Simulation summary

[r²SCAN] am-InGaZnO4, O atom (bonded to 3 In; 2.94 Å from the defect) at an O vacancy holding one H (charge +1; as H on metal; the missing O was bonded to 3 In and 1 Zn; nearest metals Zn at 1.8 Å, In at 2.1 Å, In at 2.4 Å, In at 2.5 Å and Ga at 3.6 Å) (remark: not checked against measurements; a learned potential made the glass; without the cell's charged background, about 0.2 eV higher per unit of positive charge; with the core hole its sign may differ): initial-state O 1s binding-energy shift (relative to its element's mean in the defect-free film) = -0.56 eV, initial-state O 1s binding-energy shift (relative to the same atom without the defect) = 0.15 eV